Calculated properties

* Y3RhPt2In3 [P-62m]: r2SCAN states at the Fermi level per eV per atom of its element (Y 4d) 1.04, states at the Fermi level per eV per atom of its element (Rh 4d) 0.58, states at the Fermi level per eV per atom of its element (Pt 5d) 0.20, states at the Fermi level per eV per atom of its element (In 5s) 0.028, states at the Fermi level per eV per atom of its element (In 5p) 0.76